* Cu(cod) adsorbed on Al-terminated θ-CuAl2(001), cod: 1,5-cyclooctadiene: rev-vdW-DF2 shortest adsorbate-surface Cu-Cu bond length 2.36 Å, d_min(Cu–Al), adsorbate Cu to surface Al 2.56 Å, d_min(C–Al), adsorbate C to surface Al 2.04 Å, d_max(C-C) within the adsorbate 1.55 Å, length of the longest Cu-C bond within the adsorbed species 2.15 Å
* bis(hexafluoroacetylacetonato)copper adsorbed on bare Cu(111), coverage 0.67 × 10¹⁴ cm⁻², molecular state: rev-vdW-DF2 (remark: partly dissociated, with a bond stretched by over 18%) shortest Cu(ads)–Cu(surf) bond 2.43 Å